* monoclinic hafnium(IV) oxide [P2$_{1}$/c, #14], complex of N substituting for O and S substituting for O, charge state +1, 3-fold coordinated O site, C1 symmetry: PBEsol at r²SCAN's lattice N–S bond length at the defect 1.723 Å